First-principles data

Within DFT (PBEsol), the band of the O-H stretch of weakly hydrogen-bonded OH bonded to Si (one mode per cell) at the reacting site before the step O-Ru(C5H5)* + H2O → O-Ru(OH)* + CpH (earlier: RuCp2 binds at O-H and loses Cp as CpH) on α-cristobalite SiO2(101) with 4.9 single silanols per nm² (1.6 nm² cell) is found to have a mean bond length ⟨r⟩ of the stretching bonds of 0.984 Å.